First-principles data

clean m-ZrO₂(1̄11), N atom (bonded to 2 C and Hf; one of 2 alike) of intact adsorbed Hf(NEtMe)4, coverage 0.75 × 10¹⁴ cm⁻²
functional: r2SCAN on r2SCAN+rVV10 geometries
Bader charge of N (ground state): -1.27 e
Bader charge of N (with the core hole, counting its charge): -1.20 e
adsorbate's gain of Bader electrons with the core hole (which overstates the charge transfer): 0.18
range of the initial-state N 1s shifts over the like atoms (highest less lowest): 0.32 eV

indium zinc oxide (amorphous, 1 In per 3 Zn), O atom (neighbours Zn at 1.97 Å (which has 4 O), Zn at 2.00 Å (4 O), In at 2.08 Å (5 O), In at 2.37 Å (5 O); 2.54 Å from the defect) at an O vacancy holding two H (charge 0; as two H on metals; the missing O was bonded to 3 In and 1 Zn; nearest metals In at 2.1 Å, Zn at 2.1 Å, In at 2.2 Å, In at 2.6 Å and Zn at 2.9 Å)
functional: HSE06 on r2SCAN geometries
remark: such values missed their lab check; a learned potential made the glass
quadrupole coupling C_Q of ¹⁷O: -3.56 MHz
field-gradient asymmetry η: 0.65